Calculated properties

According to RPBE//rev-vdW-DF2, Ir(Me-amd)(CO)2* → Ir(CH3NC(CH3)NCH2)(CO)2* + H* over Ir(111) at 7.4 preadsorbed O per nm² (1.61 nm² cell, Me-amd: N,N'-dimethylacetamidinate) has an energy of the transition state relative to the gas-phase reactant of 0.88 eV and an energy of the transition state less that on the clean surface, both relative to the gas of 1.07 eV.
At the rev-vdW-DF2 level, the reaction Ru(CH2CHCHCH2)(PhEt)* → Ru(cyclo[C(CH2CH2)CHCHCHCHCH])(CH2CHCHCH2)* + H* on Ru(10-15) precovered with 11.8 H per nm² (1.69 nm² cell, PhEt: ethylbenzene) (remark: this method missed its lab check on clean surfaces' barriers) shows an energy of the transition state relative to the gas-phase reactant of -1.90 eV.